Simulation summary

crystal  symmetry  method  result
Pb₃S₂Se₂Sn  Cm  r2SCAN meta-GGA  Pb–neighbour distance averaged over the 6 closest atoms 3.041 angstrom; Sn–neighbour distance averaged over the 6 closest atoms 2.995 angstrom
Pb2O3  P21/c  r2SCAN meta-GGA  Pb–neighbour distance averaged over the 6 closest atoms 2.422 angstrom
CdPb3Sn2Se4Te2  C2  r2SCAN meta-GGA  Pb–neighbour distance averaged over the 6 closest atoms 3.147 angstrom; Cd–neighbour distance averaged over the 6 closest atoms 2.982 angstrom
calcium tin lead selenide (Ca₃SnPb₂Se₆)  C2/m  r2SCAN meta-GGA  Pb–neighbour distance averaged over the 6 closest atoms 3.037 angstrom; Sn–neighbour distance averaged over the 6 closest atoms 2.992 angstrom
BaBrPb₃SbSe₂  Immm  r2SCAN meta-GGA  Pb–neighbour distance averaged over the 6 closest atoms 3.231 angstrom
Pb5SnS6  C2/m  HSE06 hybrid DFT  Pb–neighbour distance averaged over the 6 closest atoms 2.980 angstrom